First-principles data

Within the study of adsorption in HSE06 (starting from r2SCAN's structures), the (101) surface plane of CaB4 in Pnma is found to have a ΔE_O* (HSE06) of -2.50 eV, a ΔE_S* (HSE06) of -3.15 eV and an oxygen adsorption energy minus sulfur adsorption energy with the HSE06 hybrid functional of 0.66 eV.